Simulation summary

GaZnPdRu in F-43m, neutral ruthenium-on-zinc antisite, vs. pure elements, 32 atoms/cell by SG4 (remark: doubtful: it includes the strain energy of another functional's geometry) → energy of formation 1.99 eV
NbZr2CN2(11-20) slab in P-3m1, 9.6-Å-thick slab by PET-OMat-S (machine-learned potential) → E_surf 2.38 J/m2